Calculated properties

Ni₃YGe₂ in C2/m by r²SCAN => mean Bader basin volume (Y) 14.6 Å³, mean Bader basin volume (Ni) 13.5 Å³, mean Bader basin volume (Ge) 16.8 Å³
FeMgRb₂H₆ in P3̄m1 by r²SCAN => electron density of states mass 3.8 m_e, effective density of conduction states at 300 K 1.9e+20 per cm³, distance to the next conduction band 0.06 eV, hole mass 31 m_e, hole density of states mass 34 m_e, effective density of valence states at 300 K 5.1e+21 per cm³
K2PtAs2 in Cmcm by r2SCAN+rVV10 => shear modulus 13.8 GPa, Young's modulus 35.2 GPa, Poisson ratio 0.28, density 5.15 g/cm³, hydrostatic bulk modulus 26.0 GPa, universal anisotropy index 0.80
Pd₂Ni₂Ti₂ZrAs₄ in Pm by r²SCAN (remark: metallic, and in good metals electrons carry most of the heat) => bulk over shear modulus 2.39, longitudinal sound speed 5.38 km/s, transverse sound speed 2.79 km/s, mean sound speed 3.12 km/s, Debye temperature 367 K, minimum lattice thermal conductivity 0.95 W/(m K)
La3Pd3Ge in Imm2 by r²SCAN => elastic constant (C44) 22.7 GPa, elastic constant (C55) 14.0 GPa, elastic constant (C66) 18.6 GPa
K₆O₅PCl in F4̄3m by r2SCAN + SOC => r2SCAN gap with the coupling 2.37 eV
NiYAs in P6̄m2 by r²SCAN => states at the Fermi level 0.48 per eV per atom
GaAgBa₃ in C2/m by r²SCAN => electrons per atom (filled shells, Ga 4p) 2.9, band centre from the Fermi level (filled shells, Ga 4p) -1.67 eV